Within r²SCAN, dissolved Ag in TiSi2 (Cmcm) (chemical-potential range limited by precipitation of the pure elements or by vacancies forming spontaneously, without other compounds as competing phases) (remark: this method missed its lab check) is found to have an equilibrium activation energy of diffusion by Si vacancies, from its most stable site (Ti-rich) of 1.04 eV and an equilibrium activation energy of diffusion by Si vacancies, from its most stable site (Si-rich) of 1.75 eV.